With RPBE, we obtain for Cu transport along the coincidence interface of Rh(111) with β-Si<sub>3</sub>N<sub>4</sub>(0001) (commensurate 25:3 interface supercell, rotated 30°, Si<sub>3</sub>N<sub>4</sub> strained 2%/2%) (remark: the same calculation in r2SCAN missed its lab check; an idealized interface) an energy of the substitutional Cu above the most stable state of Cu there of 0.00 eV, an energy of the pair of substitutional Cu and a vacancy on Rh sites above the most stable state of Cu there of 0.78 eV and an energy of the Cu interstitial or interstitialcy above the most stable state of Cu there of 0.96 eV. Calculations on Cu diffusion along the Σ11 (113)[1-10] symmetric tilt grain boundary in fcc Al with r²SCAN (remark: this method missed its lab check) yield an energy of the substitutional Cu above the most stable state of Cu there of 0.00 eV, an energy of the pair of substitutional Cu and a vacancy on Al sites above the most stable state of Cu there of 0.65 eV and an energy of the Cu interstitial or interstitialcy above the most stable state of Cu there of 0.34 eV. With GGA-PBEsol, we obtain for Cu diffusion in the Σ9 symmetric tilt grain boundary of fcc Ir with (221) boundary plane and [1-10] tilt axis (remark: the same calculation in r2SCAN missed its lab check) an energy of the substitutional Cu above the most stable state of Cu there of 0.00 eV, an energy of the pair of substitutional Cu and a vacancy on Ir sites above the most stable state of Cu there of 1.54 eV and an energy of the Cu interstitial or interstitialcy above the most stable state of Cu there of 1.20 eV. Calculations on Cu diffusion along the coincidence-site-lattice interface between Rh(111) and O-terminated α-quartz SiO<sub>2</sub>(0001) (commensurate 13:4 interface supercell, rotated 13.9°, SiO<sub>2</sub> strained -1.5%/-1.5%) with RPBE (remark: the same calculation in r2SCAN missed its lab check; an idealized interface) yield an energy of the substitutional Cu above the most stable state of Cu there of 0.00 eV, an energy of the pair of substitutional Cu and a vacancy on Rh sites above the most stable state of Cu there of 0.06 eV and an energy of the Cu interstitial or interstitialcy above the most stable state of Cu there of 0.55 eV. With RPBE+D4, we obtain for bulk diffusion of Cu in Ru (remark: the same calculation in r2SCAN missed its lab check) an energy of the substitutional Cu above the most stable state of Cu there of 0.00 eV and an energy of the pair of substitutional Cu and a vacancy on Ru sites above the most stable state of Cu there of 3.08 eV.